Computed values

Sr-Mg-Ga compound Sr2MgGa7 in C222 / PET-MAD-S 1.6 (machine-learned potential) / B_0 49 GPa
manganese rhodium antimonide MnRh2Sb in Fm-3m, keeping the MnCo2Sb lattice / DFT-HSE06 / calculated electronic band gap 0.00 eV
KLiGeCl6 in F-43m / DFT-PBEsol / calculated E_g^dir 1.641 eV
ordered ZnGe0.5Si0.5P2 in I-4 / DFT-r2SCAN / enthalpy of formation -0.35 eV atom⁻¹
Ta-W compound Ta4W in R-3m, -4.5% axial strain in the [11-20] direction / SOGGA / electronic DOS in a window of about ±0.2 eV centered on the Fermi energy 1.025 states/eV per atom / strain energy E_s 22.99 meV/atom / axial stress under uniaxial loading (tensile positive) -9.089 GPa
Sr2ScWS3O3 in Cm / DFT-r2SCAN (remark: doubtful: a missing or small moment may come from starting with too little spin, or none) / electronic DOS in a window of about ±0.2 eV centered on the Fermi energy 0.256 states/eV per atom
titanium platinum nickel silicide Ti2PtNiSi2 in Pmn2_1 / DFT-PBEsol (remark: doubtful: the average over energy may be far from the value at the Fermi level itself, and can even change the other way) / electronic DOS in a window of about ±0.4 eV centered on the Fermi energy 0.477 states/eV per atom
Ga2AsBi in I-42d / DFT-PBEsol / cell volume per atom 26.8 Å^3/atom